| Crystal | Case | Functional | net Bader charge on Te in the ground state [e] |
|---|---|---|---|
| GaAs | nearest-neighbor Ga_As–Te_As pair, charge -1, atom: Te with 4 Ga at 2.64 to 2.74 Å, part of the defect | r2SCAN | -0.49 |